When gaseous Mo(NtBu)(NMe2)2 (name: (tert-butylimido)bis(dimethylamido)molybdenum) is calculated with binary-encounter-Bethe (BEB) theory on G0W0 levels//ωB97X-D3(BJ) (remark: not checked against measurements; a ground state's spin is unsure), the total cross section for ionization by electron impact at 50 eV is 37.3 Å², the total cross section for ionization by electron impact at 70 eV is 39.0 Å², the total cross section for ionization by electron impact at 100 eV is 37.6 Å², the total cross section for ionization by electron impact at 200 eV is 29.5 Å², the total cross section for ionization by electron impact at 500 eV is 17.2 Å² and the total cross section for ionization by electron impact at 1000 eV is 10.4 Å². We ran binary-encounter-Bethe (BEB) theory on G0W0 levels//ωB97X-D3(BJ) on gaseous Pt(CO)2(PMe3) (name: dicarbonyl(trimethylphosphine)platinum) (remark: not checked against measurements) and found that its total cross section for ionization by electron impact at 50 eV is 25.6 Å², its total cross section for ionization by electron impact at 70 eV is 27.1 Å², its total cross section for ionization by electron impact at 100 eV is 26.4 Å², its total cross section for ionization by electron impact at 200 eV is 21.1 Å², its total cross section for ionization by electron impact at 500 eV is 12.5 Å² and its total cross section for ionization by electron impact at 1000 eV is 7.62 Å². We ran binary-encounter-Bethe (BEB) theory on G0W0 levels//ωB97X-D3(BJ) on gaseous Al(iPr)Cl (name: chloro(isopropyl)aluminium) (remark: not checked against measurements) and found that its total cross section for ionization by electron impact at 50 eV is 15.5 Å², its total cross section for ionization by electron impact at 70 eV is 15.9 Å², its total cross section for ionization by electron impact at 100 eV is 15.1 Å², its total cross section for ionization by electron impact at 200 eV is 11.5 Å², its total cross section for ionization by electron impact at 500 eV is 6.52 Å² and its total cross section for ionization by electron impact at 1000 eV is 3.90 Å². We ran binary-encounter-Bethe (BEB) theory on G0W0 levels//ωB97X-D3(BJ) on gaseous SiMe(OEt)2 (name: diethoxo(methyl)silicon) (remark: not checked against measurements) and found that its total cross section for ionization by electron impact at 50 eV is 20.2 Å², its total cross section for ionization by electron impact at 70 eV is 21.6 Å², its total cross section for ionization by electron impact at 100 eV is 21.1 Å², its total cross section for ionization by electron impact at 200 eV is 16.9 Å², its total cross section for ionization by electron impact at 500 eV is 9.93 Å² and its total cross section for ionization by electron impact at 1000 eV is 6.03 Å². We ran binary-encounter-Bethe (BEB) theory on G0W0 levels//ωB97X-D3(BJ) on gaseous MoCpCl(CO)2 (name: dicarbonylchloro(cyclopentadienyl)molybdenum) (remark: not checked against measurements; a ground state's spin is unsure) and found that its total cross section for ionization by electron impact at 50 eV is 25.3 Å², its total cross section for ionization by electron impact at 70 eV is 26.9 Å², its total cross section for ionization by electron impact at 100 eV is 26.3 Å², its total cross section for ionization by electron impact at 200 eV is 21.0 Å², its total cross section for ionization by electron impact at 500 eV is 12.5 Å² and its total cross section for ionization by electron impact at 1000 eV is 7.59 Å². We ran binary-encounter-Bethe (BEB) theory on G0W0 levels//ωB97X-D3(BJ) on gaseous OsCp2 (name: bis(cyclopentadienyl)osmium) (remark: not checked against measurements) and found that its total cross section for ionization by electron impact at 50 eV is 32.2 Å², its total cross section for ionization by electron impact at 70 eV is 33.3 Å², its total cross section for ionization by electron impact at 100 eV is 31.9 Å², its total cross section for ionization by electron impact at 200 eV is 24.8 Å², its total cross section for ionization by electron impact at 500 eV is 14.4 Å² and its total cross section for ionization by electron impact at 1000 eV is 8.68 Å². We ran binary-encounter-Bethe (BEB) theory on G0W0 levels//ωB97X-D3(BJ) on gaseous InMe(NMe2)2 (name: bis(dimethylamido)(methyl)indium) (remark: not checked against measurements) and found that its total cross section for ionization by electron impact at 50 eV is 24.3 Å², its total cross section for ionization by electron impact at 70 eV is 25.7 Å², its total cross section for ionization by electron impact at 100 eV is 25.0 Å², its total cross section for ionization by electron impact at 200 eV is 19.9 Å², its total cross section for ionization by electron impact at 500 eV is 11.8 Å² and its total cross section for ionization by electron impact at 1000 eV is 7.21 Å². When gaseous InMe(OAc) (name: (acetato)(methyl)indium) is calculated with binary-encounter-Bethe (BEB) theory on G0W0 levels//ωB97X-D3(BJ) (remark: not checked against measurements), the total cross section for ionization by electron impact at 50 eV is 14.3 Å², the total cross section for ionization by electron impact at 70 eV is 15.5 Å², the total cross section for ionization by electron impact at 100 eV is 15.4 Å², the total cross section for ionization by electron impact at 200 eV is 12.8 Å², the total cross section for ionization by electron impact at 500 eV is 7.86 Å² and the total cross section for ionization by electron impact at 1000 eV is 4.87 Å². We ran binary-encounter-Bethe (BEB) theory on G0W0 levels//ωB97X-D3(BJ) on gaseous Ni(MeCp) (name: (methylcyclopentadienyl)nickel) (remark: not checked against measurements) and found that its total cross section for ionization by electron impact at 50 eV is 18.6 Å², its total cross section for ionization by electron impact at 70 eV is 19.8 Å², its total cross section for ionization by electron impact at 100 eV is 19.6 Å², its total cross section for ionization by electron impact at 200 eV is 16.4 Å², its total cross section for ionization by electron impact at 500 eV is 10.2 Å² and its total cross section for ionization by electron impact at 1000 eV is 6.38 Å².